DFT results

tetragonal (P42/nmc) ZrO2 with uncompensated vacancies on 4.69% of the O sites, stress-free, Zr32O61 cell; r2SCAN+rVV10; average AIM (Bader) charge of Zr: 2.59 e; average AIM (Bader) charge of O: -1.36 e
adsorbed cyclo-CH2CHCHCHCHCH on the (111) surface of molybdenum; rev-vdW-DF2 (remark: this method missed its lab check); formation energy ΔEf with respect to gaseous CH4 and H2: 4.45 eV
amorphous In-Ga oxide (In:Ga = 3:1), Ga atom (neighbours O at 1.80, 1.85 and 1.88 Å; H at 1.58 Å; nearest metal In at 2.99 Å; 1.58 Å from the defect) at an O vacancy holding one H (charge -1; as H on metal; the missing O was bonded to 1 In and 2 Ga; nearest metals Ga at 1.8 Å, In at 2.0 Å, Ga at 2.7 Å, Ga at 3.0 Å and Ga at 3.5 Å); HSE06 on r2SCAN geometries (remark: such values missed their lab check; a learned potential made the glass; it may ionize in a larger cell; metals trap two of the electrons, and in HSE06 such forms are almost never as stable as charge +1); nuclear quadrupole coupling constant C_Q of ⁷¹Ga: 15.0 MHz; EFG asymmetry parameter η: 0.64
bare (110) face of tungsten, reaction SiMe3Cl → SiC3H9* + Cl* (SiMe3Cl = chlorotrimethylsilane), 1.13 nm² cell; RPBE//r2SCAN+rVV10 (remark: r2SCAN+rVV10 missed its lab check on barriers); activation barrier from the adsorbed state: 0.74 eV; TS energy relative to separated reactants: 1.00 eV
a-InGaO (In:Ga = 1:5), Ga atom (with a share of the trapped electrons; neighbours O at 1.92, 1.93, 2.00 and 2.15 Å; nearest metal Ga at 2.44 Å; 1.85 Å from the defect) at an O vacancy (charge 0; the missing O was bonded to 3 Ga; nearest metals Ga at 1.5 Å, Ga at 1.8 Å, Ga at 2.1 Å, Ga at 3.2 Å and Ga at 3.5 Å); r²SCAN (remark: not checked against measurements; a learned potential made the glass; with the core hole its sign may differ); initial-state Ga 1s core-level binding energy shift relative to the Ga average in the defect-free film: -0.13 eV; change in the atom's initial-state Ga 1s binding energy on introducing the defect: -0.17 eV
Os substitutional at the Mo site of freestanding single-layer 2H-MoS2; rev-vdW-DF2 (remark: such values missed their lab check); ε(2+/+) − Ev: 0.00 eV; Ec − ε(2+/+): 1.73 eV; ε(+2/+1) vs. vacuum: -6.16 eV; ε(+/0) − Ev: 0.75 eV; Ec − ε(+/0): 0.98 eV; ε(+1/0) vs. vacuum: -5.42 eV
alpha-quartz silicon(IV) oxide, N-Zr pair (N_{O}–Zr_{Si}), charge +1, C1 symmetry, atom: the defect's N, with 1 O, 1 Si and 1 Zr as neighbours; HSE06 at r2SCAN's lattice (remark: the structure may be metastable in r2SCAN); highest single-atom vibrational wavenumber with all other atoms frozen: 927 1/cm
amorphous InGaZnO4 of low density (5.53 g/cm³), O atom (bonded to 1 In, 1 Ga and 1 Zn; 3.84 Å from the defect) at interstitial H (charge -1; as H on metal; nearest metals Zn at 1.7 Å, In at 1.9 Å, Zn at 3.0 Å, Ga at 3.3 Å and Ga at 3.5 Å); HSE06 on r2SCAN geometries (remark: such values missed their lab check; a learned potential made the glass; usually not the lowest form at this charge); nuclear quadrupole coupling constant C_Q of ¹⁷O: 4.94 MHz
amorphous form of In2O3, O atom (bonded to 4 In at 2.15 to 2.19 Å), defect-free, quenched sample 1; r2SCAN with semicore states (remark: such values missed their lab check; a learned potential made the glass); nuclear quadrupole coupling constant C_Q of ¹⁷O: 2.30 MHz
diamond cubic elemental silicon, N-Zn pair (N_{Si}–Zn_{Si}), charge 0, spin 1/2, about Cs symmetry, nucleus: N with 3 Si at 1.90 Å, part of the defect, 4.1 Å from the atom with the most spin; HSE06; isotropic hyperfine parameter A_iso of ¹⁴N: -0.65 MHz; b(¹⁴N) in A∥ = a + 2b: 0.40 MHz; ¹⁴N quadrupole coupling constant e²qQ/h: -2.19 MHz; EFG asymmetry parameter η: 0.03; atomic spin population (Voronoi partitioning): 0.005 electrons; atomic p spin population ρp (PAW sphere): 0.003 electrons
gaseous AsH2Br, name: bromoarsine; r2SCAN-D4//ωB97X-D3(BJ) (remark: this method's mean absolute error is over its lab check's limit); vertical ionization energy: 9.79 eV
gas-phase silylation reaction SiH3N(CH3)2 + SiH4 → Si2H6 + HN(CH3)2; ωB97X-D3(BJ); Si-Si distance (new bond in the first product): 2.33 Å; Si-Si Mayer bond order (new bond in the first product): 0.95; Hirshfeld charge of the reaction-site Si atom in the first product: 0.20 e; new H–N bond length in the second product: 1.01 Å; Mayer bond order of the new H-N bond in the second product: 0.98